First-principles data

Compound & Space group & Method & Lowest optical phonon at the zone centre (negative if imaginary) [cm⁻¹] \\
\hline
Y2PSb & P4/mmm, No. 123 & MACE-MPA-0 (machine-learned potential) & 67.36 \\